Relaxed structures from a DFT study of Al(CH3CH(CH2)CH3)3 adsorbed on Al-terminated RuAl(100) precovered with 1.9 (EtCp) per nm²

They can include metastable forms and reference structures, such as a clean host or a free molecule. Learned potentials proposed many of the starting structures, and made any amorphous part.

A slab (Al72C21H27Ru54), relaxed in rev-vdW-DF2 with the first 72 atoms held:
174
Lattice="12.6974 0 0 0 12.6974 0 0 0 30" pbc="T T F"
Al 0 0 6
Al 4.233 0 6
Al 8.465 0 6
Al 2.116 2.116 6
Al 6.349 2.116 6
Al 10.581 2.116 6
Al 0 4.233 6
Al 4.233 4.233 6
Al 8.465 4.233 6
Al 2.116 6.349 6
Al 6.349 6.349 6
Al 10.581 6.349 6
Al 0 8.465 6
Al 4.233 8.465 6
Al 8.465 8.465 6
Al 2.116 10.581 6
Al 6.349 10.581 6
Al 10.581 10.581 6
Ru 2.116 0 7.496
Ru 6.349 0 7.496
Ru 10.581 0 7.496
Ru 0 2.116 7.496
Ru 4.233 2.116 7.496
Ru 8.465 2.116 7.496
Ru 2.116 4.233 7.496
Ru 6.349 4.233 7.496
Ru 10.581 4.233 7.496
Ru 0 6.349 7.496
Ru 4.233 6.349 7.496
Ru 8.465 6.349 7.496
Ru 2.116 8.465 7.496
Ru 6.349 8.465 7.496
Ru 10.581 8.465 7.496
Ru 0 10.581 7.496
Ru 4.233 10.581 7.496
Ru 8.465 10.581 7.496
Al 0 0 8.993
Al 4.233 0 8.993
Al 8.465 0 8.993
Al 2.116 2.116 8.993
Al 6.349 2.116 8.993
Al 10.581 2.116 8.993
Al 0 4.233 8.993
Al 4.233 4.233 8.993
Al 8.465 4.233 8.993
Al 2.116 6.349 8.993
Al 6.349 6.349 8.993
Al 10.581 6.349 8.993
Al 0 8.465 8.993
Al 4.233 8.465 8.993
Al 8.465 8.465 8.993
Al 2.116 10.581 8.993
Al 6.349 10.581 8.993
Al 10.581 10.581 8.993
Ru 2.116 0 10.489
Ru 6.349 0 10.489
Ru 10.581 0 10.489
Ru 0 2.116 10.489
Ru 4.233 2.116 10.489
Ru 8.465 2.116 10.489
Ru 2.116 4.233 10.489
Ru 6.349 4.233 10.489
Ru 10.581 4.233 10.489
Ru 0 6.349 10.489
Ru 4.233 6.349 10.489
Ru 8.465 6.349 10.489
Ru 2.116 8.465 10.489
Ru 6.349 8.465 10.489
Ru 10.581 8.465 10.489
Ru 0 10.581 10.489
Ru 4.233 10.581 10.489
Ru 8.465 10.581 10.489
Al 4.239 -0.001 11.982
Al 8.467 0.028 11.967
Al 2.141 2.113 11.968
Al 6.349 2.115 11.985
Al 10.553 2.116 11.969
Al 4.239 4.204 11.965
Al 8.462 4.233 11.98
Al 12.693 4.258 11.957
Al 6.376 6.344 11.96
Al 10.584 6.34 11.973
Al 2.096 6.351 11.963
Al 8.464 8.445 11.966
Al 4.231 8.488 11.968
Al 12.694 8.474 11.973
Al 2.116 10.579 11.976
Al 6.321 10.586 11.967
Al 10.601 10.581 11.97
Al -0.001 12.675 11.965
Ru 12.692 2.116 13.396
Ru 4.233 6.341 13.396
Ru 8.456 10.582 13.402
Ru 2.09 0.009 13.502
Ru 2.119 4.236 13.485
Ru 10.607 4.209 13.531
Ru 6.32 4.259 13.541
Ru 0.034 6.334 13.549
Ru 2.127 8.446 13.498
Ru 6.349 8.466 13.49
Ru 10.559 8.477 13.5
Ru 6.375 12.669 13.541
Ru 10.596 12.695 13.509
Ru 4.2 2.146 13.57
Ru 8.497 2.1 13.567
Ru 8.449 6.381 13.552
Ru 4.265 10.545 13.573
Ru 12.659 10.623 13.574
Al 6.345 2.115 14.757
Al 8.468 4.242 14.756
Al 10.591 6.356 14.754
Al 12.694 8.475 14.755
Al 2.113 10.575 14.758
Al 4.218 12.693 14.755
Al 2.05 2.117 14.94
Al 0.041 4.182 14.862
Al 6.296 6.389 14.877
Al 8.51 12.643 14.878
Al 12.685 0.07 15.012
Al 10.655 2.087 14.978
Al 4.181 4.3 14.968
Al 2.168 6.342 14.978
Al 4.231 8.389 14.951
Al 8.447 8.514 14.981
Al 6.415 10.532 14.976
Al 10.501 10.572 14.96
C 3.067 6.359 16.826
C 8.445 9.398 16.835
C 0.008 1.025 16.851
C 1.233 1.995 16.859
C 11.47 1.965 16.942
C 3.952 5.092 16.942
C 4.088 7.543 16.852
C 9.648 10.389 16.868
C 7.196 10.311 16.951
H 6.03 0.283 17.192
C 0.668 3.326 17.171
H 6.542 3.84 17.162
C 5.391 6.919 17.203
C 9.058 11.696 17.235
C 11.989 3.296 17.28
C 5.277 5.547 17.35
H 1.268 4.202 17.435
H 10.169 4.429 17.363
C 7.682 11.627 17.367
H 2.052 1.692 17.533
H 3.547 4.257 17.536
H 6.269 7.493 17.512
H 3.805 8.359 17.54
H 6.355 9.916 17.544
H 10.472 10.081 17.534
H 9.66 12.552 17.545
H 10.65 1.626 17.594
H 11.638 5.384 17.642
H 8.12 5.792 17.606
H 0.046 0.328 17.707
H 8.037 1.764 17.657
H 2.36 6.432 17.674
H 8.499 8.683 17.678
C 11.16 4.409 17.849
C 6.303 4.618 17.915
C 6.793 12.687 17.944
C 7.585 5.269 18.418
C 7.514 1.23 18.468
H 5.814 4.068 18.74
H 8.261 4.512 18.837
H 6.214 12.217 18.761
H 6.801 1.929 18.925
H 8.26 0.96 19.23
H 7.375 6.008 19.205
C 10.99 4.242 19.368
H 10.48 3.297 19.608
H 10.399 5.069 19.788
H 11.97 4.232 19.866

A slab (Al72C21H27Ru54), relaxed in rev-vdW-DF2 with the first 72 atoms held:
174
Lattice="12.6974 0 0 0 12.6974 0 0 0 30" pbc="T T F"
Al 0 0 6
Al 4.233 0 6
Al 8.465 0 6
Al 2.116 2.116 6
Al 6.349 2.116 6
Al 10.581 2.116 6
Al 0 4.233 6
Al 4.233 4.233 6
Al 8.465 4.233 6
Al 2.116 6.349 6
Al 6.349 6.349 6
Al 10.581 6.349 6
Al 0 8.465 6
Al 4.233 8.465 6
Al 8.465 8.465 6
Al 2.116 10.581 6
Al 6.349 10.581 6
Al 10.581 10.581 6
Ru 2.116 0 7.496
Ru 6.349 0 7.496
Ru 10.581 0 7.496
Ru 0 2.116 7.496
Ru 4.233 2.116 7.496
Ru 8.465 2.116 7.496
Ru 2.116 4.233 7.496
Ru 6.349 4.233 7.496
Ru 10.581 4.233 7.496
Ru 0 6.349 7.496
Ru 4.233 6.349 7.496
Ru 8.465 6.349 7.496
Ru 2.116 8.465 7.496
Ru 6.349 8.465 7.496
Ru 10.581 8.465 7.496
Ru 0 10.581 7.496
Ru 4.233 10.581 7.496
Ru 8.465 10.581 7.496
Al 0 0 8.993
Al 4.233 0 8.993
Al 8.465 0 8.993
Al 2.116 2.116 8.993
Al 6.349 2.116 8.993
Al 10.581 2.116 8.993
Al 0 4.233 8.993
Al 4.233 4.233 8.993
Al 8.465 4.233 8.993
Al 2.116 6.349 8.993
Al 6.349 6.349 8.993
Al 10.581 6.349 8.993
Al 0 8.465 8.993
Al 4.233 8.465 8.993
Al 8.465 8.465 8.993
Al 2.116 10.581 8.993
Al 6.349 10.581 8.993
Al 10.581 10.581 8.993
Ru 2.116 0 10.489
Ru 6.349 0 10.489
Ru 10.581 0 10.489
Ru 0 2.116 10.489
Ru 4.233 2.116 10.489
Ru 8.465 2.116 10.489
Ru 2.116 4.233 10.489
Ru 6.349 4.233 10.489
Ru 10.581 4.233 10.489
Ru 0 6.349 10.489
Ru 4.233 6.349 10.489
Ru 8.465 6.349 10.489
Ru 2.116 8.465 10.489
Ru 6.349 8.465 10.489
Ru 10.581 8.465 10.489
Ru 0 10.581 10.489
Ru 4.233 10.581 10.489
Ru 8.465 10.581 10.489
Al 4.238 0.002 11.976
Al 8.462 0.017 11.963
Al 2.132 2.113 11.959
Al 6.346 2.118 11.978
Al 10.56 2.119 11.957
Al 4.236 4.215 11.96
Al 8.471 4.224 11.974
Al 0.003 4.252 11.961
Al 6.364 6.348 11.96
Al 10.578 6.349 11.971
Al 2.103 6.351 11.954
Al 0.002 8.461 11.969
Al 4.229 8.479 11.955
Al 8.467 8.451 11.951
Al 2.115 10.585 11.972
Al 6.332 10.585 11.957
Al 10.597 10.582 11.957
Al 0.003 12.683 11.956
Ru 12.693 2.137 13.45
Ru 2.117 0.011 13.534
Ru 10.569 0.001 13.51
Ru 2.116 4.225 13.511
Ru 6.342 4.249 13.521
Ru 10.606 4.223 13.53
Ru 4.253 6.345 13.464
Ru 2.124 8.468 13.528
Ru 6.34 8.456 13.509
Ru 10.58 8.479 13.526
Ru 8.469 10.596 13.454
Ru 6.367 12.693 13.532
Ru 4.208 2.139 13.589
Ru 8.483 2.08 13.581
Ru 0.003 6.319 13.574
Ru 8.436 6.354 13.563
Ru 4.245 10.565 13.577
Ru 12.675 10.587 13.573
Al 2.161 6.333 14.743
Al 8.446 8.511 14.749
Al 4.245 0.003 14.78
Al 12.678 0.05 14.753
Al 2.038 2.128 14.839
Al 6.35 2.123 14.771
Al 10.639 2.105 14.814
Al 8.47 4.22 14.751
Al 4.222 4.296 14.831
Al 10.564 6.35 14.764
Al 0.002 8.449 14.771
Al 4.242 8.405 14.817
Al 2.11 10.589 14.784
Al 6.406 10.564 14.791
Al 10.515 10.602 14.847
Al 0.032 4.177 14.929
Al 6.302 6.366 14.934
Al 8.482 12.629 14.939
H 10.506 5.096 17.081
C 5.996 6.447 17.14
C 8.664 12.202 17.131
C 1.188 2.59 17.224
C 0.378 3.792 17.206
H 10.007 8.04 17.188
H 2.28 2.568 17.29
H 5.961 4.206 17.334
C 5.413 5.147 17.343
H 7.049 6.662 17.349
C 9.786 11.294 17.315
H 8.729 0.571 17.373
H 8.905 3.151 17.4
H 0.773 4.793 17.395
H 1.609 6.972 17.406
C 4.928 7.398 17.39
C 7.485 11.426 17.403
H 10.827 11.611 17.401
C 0.332 1.505 17.471
C 11.738 3.406 17.544
H 5.055 8.479 17.484
H 12.069 9.482 17.451
H 6.473 11.827 17.454
H 0.643 0.462 17.57
C 11.703 1.996 17.619
C 4.044 5.302 17.593
C 9.29 10.019 17.639
C 3.746 6.703 17.654
C 7.863 10.104 17.654
H 3.342 4.497 17.813
H 10.836 1.393 17.886
C 10.646 4.367 17.91
H 7.192 9.278 17.894
H 2.477 8.393 17.976
C 10.073 8.789 18.005
C 2.433 7.295 18.078
C 9.302 3.732 18.252
C 11.546 9.037 18.316
H 8.558 4.5 18.511
H 12.054 8.094 18.561
H 10.996 4.974 18.766
H 9.581 8.315 18.874
H 9.389 3.045 19.108
H 11.667 9.727 19.166
C 2.072 6.912 19.52
H 1.965 5.822 19.625
H 1.127 7.378 19.833
H 2.862 7.237 20.213

A slab (Al72C21H27Ru54), relaxed in rev-vdW-DF2 with the first 72 atoms held:
174
Lattice="12.6974 0 0 0 12.6974 0 0 0 30" pbc="T T F"
Al 0 0 6
Al 4.233 0 6
Al 8.465 0 6
Al 2.116 2.116 6
Al 6.349 2.116 6
Al 10.581 2.116 6
Al 0 4.233 6
Al 4.233 4.233 6
Al 8.465 4.233 6
Al 2.116 6.349 6
Al 6.349 6.349 6
Al 10.581 6.349 6
Al 0 8.465 6
Al 4.233 8.465 6
Al 8.465 8.465 6
Al 2.116 10.581 6
Al 6.349 10.581 6
Al 10.581 10.581 6
Ru 2.116 0 7.496
Ru 6.349 0 7.496
Ru 10.581 0 7.496
Ru 0 2.116 7.496
Ru 4.233 2.116 7.496
Ru 8.465 2.116 7.496
Ru 2.116 4.233 7.496
Ru 6.349 4.233 7.496
Ru 10.581 4.233 7.496
Ru 0 6.349 7.496
Ru 4.233 6.349 7.496
Ru 8.465 6.349 7.496
Ru 2.116 8.465 7.496
Ru 6.349 8.465 7.496
Ru 10.581 8.465 7.496
Ru 0 10.581 7.496
Ru 4.233 10.581 7.496
Ru 8.465 10.581 7.496
Al 0 0 8.993
Al 4.233 0 8.993
Al 8.465 0 8.993
Al 2.116 2.116 8.993
Al 6.349 2.116 8.993
Al 10.581 2.116 8.993
Al 0 4.233 8.993
Al 4.233 4.233 8.993
Al 8.465 4.233 8.993
Al 2.116 6.349 8.993
Al 6.349 6.349 8.993
Al 10.581 6.349 8.993
Al 0 8.465 8.993
Al 4.233 8.465 8.993
Al 8.465 8.465 8.993
Al 2.116 10.581 8.993
Al 6.349 10.581 8.993
Al 10.581 10.581 8.993
Ru 2.116 0 10.489
Ru 6.349 0 10.489
Ru 10.581 0 10.489
Ru 0 2.116 10.489
Ru 4.233 2.116 10.489
Ru 8.465 2.116 10.489
Ru 2.116 4.233 10.489
Ru 6.349 4.233 10.489
Ru 10.581 4.233 10.489
Ru 0 6.349 10.489
Ru 4.233 6.349 10.489
Ru 8.465 6.349 10.489
Ru 2.116 8.465 10.489
Ru 6.349 8.465 10.489
Ru 10.581 8.465 10.489
Ru 0 10.581 10.489
Ru 4.233 10.581 10.489
Ru 8.465 10.581 10.489
Al 4.234 0.002 11.978
Al 8.464 0.021 11.964
Al 2.137 2.115 11.967
Al 6.34 2.118 11.973
Al 10.554 2.119 11.961
Al 4.233 4.212 11.967
Al 8.475 4.227 11.974
Al 0.001 4.261 11.97
Al 2.088 6.348 11.967
Al 6.369 6.346 11.963
Al 10.581 6.348 11.979
Al 8.472 8.439 11.956
Al 0.004 8.467 11.984
Al 4.225 8.492 11.964
Al 2.115 10.575 11.983
Al 6.325 10.586 11.966
Al 10.611 10.577 11.965
Al 0.001 12.675 11.971
Ru 12.694 2.126 13.399
Ru 4.232 6.357 13.4
Ru 8.473 10.581 13.393
Ru 2.101 0.026 13.508
Ru 2.122 4.22 13.506
Ru 10.607 4.205 13.537
Ru 6.334 4.251 13.498
Ru 8.435 6.366 13.548
Ru 2.146 8.439 13.544
Ru 6.35 8.464 13.477
Ru 10.557 8.491 13.53
Ru 6.371 12.687 13.504
Ru 10.575 12.691 13.495
Ru 8.479 2.075 13.554
Ru 4.191 2.157 13.573
Ru 0.018 6.319 13.566
Ru 4.266 10.552 13.568
Ru 12.667 10.617 13.574
Al 8.454 4.224 14.745
Al 4.237 0.004 14.756
Al 6.337 2.119 14.758
Al 10.572 6.35 14.755
Al -0.001 8.47 14.756
Al 2.12 10.596 14.759
Al 10.627 2.076 14.873
Al 2.173 6.306 14.884
Al 8.423 8.519 14.868
Al 6.419 10.581 14.944
Al 12.686 0.075 14.958
Al 2.047 2.128 15.01
Al 0.04 4.168 14.977
Al 4.241 4.316 14.966
Al 6.305 6.361 14.97
Al 4.292 8.402 14.962
Al 10.515 10.616 14.968
Al 8.476 12.626 14.996
C 1.091 2.121 16.845
C 5.431 6.368 16.826
C 7.264 10.684 16.845
C 8.463 11.691 16.843
C 0.08 0.928 16.861
C 0.19 3.383 16.947
C 4.409 5.189 16.863
C 4.553 7.637 16.947
C 9.721 10.79 16.953
H 10.34 4.662 17.142
C 7.877 9.361 17.139
C 11.461 1.542 17.189
C 3.111 5.821 17.218
H 1.929 8.877 17.166
C 11.554 2.916 17.33
C 9.251 9.453 17.294
H 8.705 2.7 17.381
C 3.232 7.194 17.368
H 11.122 8.411 17.421
H 7.307 8.471 17.424
H 10.581 0.96 17.478
H 2.244 5.248 17.549
H 4.971 8.483 17.515
H 0.356 0.12 17.562
H 0.571 4.201 17.578
H 4.69 4.374 17.553
H 9.694 7.372 17.584
H 6.46 10.954 17.552
H 10.563 11.171 17.553
H 1.789 2.06 17.699
H 6.149 6.295 17.665
H 0.396 6.924 17.69
H 8.394 12.389 17.698
C 10.505 3.842 17.872
C 2.205 8.125 17.934
C 10.109 8.361 17.856
C 9.17 3.202 18.247
C 0.948 7.458 18.482
H 8.462 3.961 18.613
H 2.699 8.709 18.733
H 10.944 4.341 18.757
H 0.274 8.208 18.917
H 9.295 2.447 19.036
H 1.195 6.729 19.268
C 10.193 8.465 19.388
H 10.639 9.423 19.695
H 10.807 7.652 19.802
H 9.191 8.402 19.834

A slab (Al72C21H27Ru54), relaxed in rev-vdW-DF2 with the first 72 atoms held:
174
Lattice="12.6974 0 0 0 12.6974 0 0 0 30" pbc="T T F"
Al 0 0 6
Al 4.233 0 6
Al 8.465 0 6
Al 2.116 2.116 6
Al 6.349 2.116 6
Al 10.581 2.116 6
Al 0 4.233 6
Al 4.233 4.233 6
Al 8.465 4.233 6
Al 2.116 6.349 6
Al 6.349 6.349 6
Al 10.581 6.349 6
Al 0 8.465 6
Al 4.233 8.465 6
Al 8.465 8.465 6
Al 2.116 10.581 6
Al 6.349 10.581 6
Al 10.581 10.581 6
Ru 2.116 0 7.496
Ru 6.349 0 7.496
Ru 10.581 0 7.496
Ru 0 2.116 7.496
Ru 4.233 2.116 7.496
Ru 8.465 2.116 7.496
Ru 2.116 4.233 7.496
Ru 6.349 4.233 7.496
Ru 10.581 4.233 7.496
Ru 0 6.349 7.496
Ru 4.233 6.349 7.496
Ru 8.465 6.349 7.496
Ru 2.116 8.465 7.496
Ru 6.349 8.465 7.496
Ru 10.581 8.465 7.496
Ru 0 10.581 7.496
Ru 4.233 10.581 7.496
Ru 8.465 10.581 7.496
Al 0 0 8.993
Al 4.233 0 8.993
Al 8.465 0 8.993
Al 2.116 2.116 8.993
Al 6.349 2.116 8.993
Al 10.581 2.116 8.993
Al 0 4.233 8.993
Al 4.233 4.233 8.993
Al 8.465 4.233 8.993
Al 2.116 6.349 8.993
Al 6.349 6.349 8.993
Al 10.581 6.349 8.993
Al 0 8.465 8.993
Al 4.233 8.465 8.993
Al 8.465 8.465 8.993
Al 2.116 10.581 8.993
Al 6.349 10.581 8.993
Al 10.581 10.581 8.993
Ru 2.116 0 10.489
Ru 6.349 0 10.489
Ru 10.581 0 10.489
Ru 0 2.116 10.489
Ru 4.233 2.116 10.489
Ru 8.465 2.116 10.489
Ru 2.116 4.233 10.489
Ru 6.349 4.233 10.489
Ru 10.581 4.233 10.489
Ru 0 6.349 10.489
Ru 4.233 6.349 10.489
Ru 8.465 6.349 10.489
Ru 2.116 8.465 10.489
Ru 6.349 8.465 10.489
Ru 10.581 8.465 10.489
Ru 0 10.581 10.489
Ru 4.233 10.581 10.489
Ru 8.465 10.581 10.489
Al 8.459 0.017 11.957
Al 2.133 2.111 11.959
Al 6.343 2.12 11.975
Al 10.564 2.125 11.952
Al 4.239 4.216 11.953
Al 8.471 4.23 11.976
Al 12.692 4.251 11.959
Al 6.366 6.345 11.958
Al 2.097 6.356 11.955
Al 10.578 6.354 11.977
Al 8.471 8.447 11.955
Al 0.005 8.462 11.978
Al 4.227 8.484 11.959
Al 2.112 10.585 11.978
Al 6.331 10.589 11.955
Al 10.599 10.574 11.957
Al 0.009 12.68 11.954
Al 4.236 12.692 11.977
Ru 2.117 0.021 13.535
Ru 6.365 0.001 13.533
Ru 0.013 2.127 13.453
Ru 2.108 4.224 13.492
Ru 6.348 4.247 13.53
Ru 10.599 4.234 13.54
Ru 4.24 6.365 13.451
Ru 2.139 8.464 13.536
Ru 6.337 8.461 13.494
Ru 10.58 8.485 13.537
Ru 8.477 10.594 13.452
Ru 10.575 12.688 13.485
Ru 4.202 2.124 13.578
Ru 8.469 2.087 13.575
Ru 0.011 6.321 13.583
Ru 8.436 6.358 13.583
Ru 4.241 10.55 13.58
Ru 12.667 10.593 13.583
Al 10.63 2.089 14.744
Al 12.68 0.055 14.766
Al 6.335 2.123 14.782
Al 8.468 4.221 14.777
Al 4.214 4.285 14.754
Al 2.172 6.327 14.769
Al 10.571 6.36 14.776
Al 0.012 8.457 14.772
Al 8.443 8.522 14.761
Al 2.106 10.594 14.778
Al 6.401 10.566 14.763
Al 4.241 12.686 14.78
Al 2.048 2.145 14.914
Al 0.025 4.165 14.89
Al 6.276 6.373 14.875
Al 4.257 8.398 14.926
Al 10.512 10.611 14.9
Al 8.49 12.631 14.898
C 1.605 2.551 17.119
H 10.095 3.672 17.146
C 8.944 12.165 17.131
C 0.598 3.599 17.23
C 5.705 6.96 17.168
H 6.772 7.181 17.235
C 4.652 7.966 17.181
H 1.88 8.723 17.177
C 10.017 11.183 17.195
H 9.097 0.543 17.266
H 2.672 2.732 17.281
H 0.834 4.66 17.34
H 11.068 8.562 17.301
H 11.073 11.434 17.319
H 4.842 9.028 17.369
H 1.44 0.358 17.535
C 0.953 1.331 17.466
C 5.108 5.722 17.485
C 7.745 11.48 17.468
H 6.761 11.941 17.55
C 12.08 3 17.638
H 5.636 4.772 17.576
H 11.396 5.761 17.624
C 3.443 7.304 17.565
C 9.447 9.942 17.577
C 12.296 1.598 17.721
C 3.722 5.926 17.681
C 8.044 10.121 17.684
H 9.569 7.823 17.872
C 2.158 7.977 17.946
H 11.542 0.867 18.015
C 10.801 3.695 18.004
H 2.998 5.159 17.955
H 1.339 7.235 17.968
C 10.209 8.716 17.981
H 7.33 9.345 17.959
C 10.978 5.147 18.441
H 10.014 5.59 18.73
H 10.31 3.115 18.804
H 11.664 5.223 19.299
C 2.251 8.68 19.309
H 3.03 9.456 19.297
C 10.718 8.813 19.427
H 11.375 9.687 19.548
H 1.294 9.159 19.567
H 11.288 7.914 19.704
H 2.503 7.963 20.105
H 9.881 8.923 20.132

A slab (Al73C33H54Ru54), relaxed in rev-vdW-DF2 with the first 72 atoms held:
214
Lattice="12.6974 0 0 0 12.6974 0 0 0 32.5" pbc="T T F"
Al 0 0 6
Al 4.233 0 6
Al 8.465 0 6
Al 2.116 2.116 6
Al 6.349 2.116 6
Al 10.581 2.116 6
Al 0 4.233 6
Al 4.233 4.233 6
Al 8.465 4.233 6
Al 2.116 6.349 6
Al 6.349 6.349 6
Al 10.581 6.349 6
Al 0 8.465 6
Al 4.233 8.465 6
Al 8.465 8.465 6
Al 2.116 10.581 6
Al 6.349 10.581 6
Al 10.581 10.581 6
Ru 2.116 0 7.496
Ru 6.349 0 7.496
Ru 10.581 0 7.496
Ru 0 2.116 7.496
Ru 4.233 2.116 7.496
Ru 8.465 2.116 7.496
Ru 2.116 4.233 7.496
Ru 6.349 4.233 7.496
Ru 10.581 4.233 7.496
Ru 0 6.349 7.496
Ru 4.233 6.349 7.496
Ru 8.465 6.349 7.496
Ru 2.116 8.465 7.496
Ru 6.349 8.465 7.496
Ru 10.581 8.465 7.496
Ru 0 10.581 7.496
Ru 4.233 10.581 7.496
Ru 8.465 10.581 7.496
Al 0 0 8.993
Al 4.233 0 8.993
Al 8.465 0 8.993
Al 2.116 2.116 8.993
Al 6.349 2.116 8.993
Al 10.581 2.116 8.993
Al 0 4.233 8.993
Al 4.233 4.233 8.993
Al 8.465 4.233 8.993
Al 2.116 6.349 8.993
Al 6.349 6.349 8.993
Al 10.581 6.349 8.993
Al 0 8.465 8.993
Al 4.233 8.465 8.993
Al 8.465 8.465 8.993
Al 2.116 10.581 8.993
Al 6.349 10.581 8.993
Al 10.581 10.581 8.993
Ru 2.116 0 10.489
Ru 6.349 0 10.489
Ru 10.581 0 10.489
Ru 0 2.116 10.489
Ru 4.233 2.116 10.489
Ru 8.465 2.116 10.489
Ru 2.116 4.233 10.489
Ru 6.349 4.233 10.489
Ru 10.581 4.233 10.489
Ru 0 6.349 10.489
Ru 4.233 6.349 10.489
Ru 8.465 6.349 10.489
Ru 2.116 8.465 10.489
Ru 6.349 8.465 10.489
Ru 10.581 8.465 10.489
Ru 0 10.581 10.489
Ru 4.233 10.581 10.489
Ru 8.465 10.581 10.489
Al 4.222 0.018 11.983
Al 8.457 0 11.957
Al 2.121 2.107 11.97
Al 6.348 2.113 11.962
Al 10.586 2.127 11.962
Al 4.236 4.235 11.972
Al 8.473 4.234 11.961
Al 12.693 4.218 11.956
Al 2.137 6.35 11.963
Al 10.566 6.341 11.955
Al 6.339 6.355 11.973
Al 4.237 8.435 11.968
Al 8.458 8.462 11.962
Al 12.695 8.492 11.959
Al 2.092 10.591 11.976
Al 6.367 10.583 11.958
Al 10.593 10.578 11.965
Al 0.009 12.695 11.982
Ru 0.005 6.353 13.434
Ru 4.23 10.57 13.41
Ru 10.596 0.014 13.478
Ru 8.484 2.115 13.522
Ru 12.694 2.126 13.524
Ru 2.118 4.243 13.508
Ru 6.351 4.232 13.522
Ru 8.474 6.346 13.537
Ru 2.131 8.481 13.491
Ru 6.319 8.491 13.541
Ru 10.585 8.471 13.529
Ru 8.448 10.582 13.525
Ru 2.098 12.673 13.545
Ru 6.334 12.679 13.531
Ru 4.24 2.085 13.554
Ru 10.594 4.209 13.574
Ru 4.2 6.376 13.587
Ru 0.032 10.589 13.584
Al 2.111 2.104 14.762
Al 6.364 2.094 14.769
Al 4.224 4.23 14.772
Al 8.466 4.225 14.781
Al 0.028 4.295 14.817
Al 6.334 6.367 14.765
Al 10.635 6.353 14.771
Al 0.032 8.426 14.785
Al 8.454 8.47 14.761
Al 10.58 10.619 14.756
Al 8.486 12.693 14.765
Al 12.658 0.011 14.945
Al 10.601 2.057 14.885
Al 2.041 6.374 14.883
Al 6.293 10.594 14.889
Al 4.188 8.522 14.977
Al 2.171 10.574 15.008
Al 4.2 12.612 14.978
C 3.094 10.552 16.85
C 4.134 11.734 16.864
C 3.978 9.271 16.954
H 12.031 2.535 17.149
H 4.376 4.053 17.097
C 1.547 6.217 17.12
C 12.258 0.294 17.185
C 11.554 1.56 17.183
H 6.442 7.912 17.228
H 12.359 10.167 17.233
C 5.441 11.083 17.199
H 10.522 4.198 17.302
C 0.589 5.147 17.302
H 2.625 6.106 17.275
C 0.834 7.441 17.336
H 0.63 0.21 17.411
H 0.857 4.094 17.404
H 6.765 4.372 17.352
H 1.289 8.431 17.383
C 5.308 9.715 17.364
H 8.174 9.78 17.389
C 10.198 1.309 17.452
H 9.415 2.061 17.547
H 6.321 11.649 17.519
C 12.026 5.713 17.595
C 12.183 7.126 17.577
H 3.571 8.449 17.565
C 11.297 11.992 17.568
H 3.877 12.513 17.602
H 5.894 2.041 17.745
H 2.424 10.628 17.73
C 10.04 12.605 17.663
H 11.381 7.838 17.773
H 4.66 5.63 17.871
C 6.319 8.763 17.931
H 10.717 9.958 17.88
C 11.626 10.582 17.949
H 9.108 12.1 17.921
H 3.309 1.792 18.003
C 4.721 4.54 18.044
C 10.778 4.993 18.025
H 9.928 5.699 18.004
H 1.673 2.396 18.15
C 6.193 4.149 18.281
C 7.685 9.346 18.279
H 7.401 2.358 18.65
C 6.343 2.649 18.552
C 2.575 2.16 18.749
H 8.352 8.568 18.683
H 5.861 8.319 18.835
H 7.603 10.143 19.034
H 2.006 0.114 19.157
H 6.741 6.052 19.199
Al 3.398 3.859 19.385
C 10.91 4.39 19.431
C 6.819 4.974 19.407
C 12.206 10.48 19.37
H 5.843 2.36 19.495
H 11.768 3.704 19.485
H 7.884 4.727 19.532
H 3.472 6.947 19.52
H 0.441 11.058 19.451
H 12.43 9.433 19.626
C 2.233 1.032 19.738
H 10.01 3.818 19.705
H 0.111 1.507 19.909
H 1.109 5.963 19.901
H 4.308 0.414 20.038
H 11.496 10.879 20.11
H 11.063 5.179 20.182
H 6.317 4.784 20.37
C 3.426 0.694 20.637
C 0.986 1.363 20.561
C 3.557 7.105 20.608
H 3.223 8.135 20.814
H 4.623 7.032 20.876
C 1.242 6.191 20.973
H 1.13 2.288 21.144
H 0.849 7.206 21.143
C 3.23 4.643 21.203
H 0.748 0.554 21.269
H 3.699 1.554 21.274
H 3.196 12.548 21.308
C 2.713 6.086 21.377
H 0.621 5.485 21.546
H 4.251 4.574 21.632
H 2.612 3.965 21.819
H 2.782 6.347 22.451
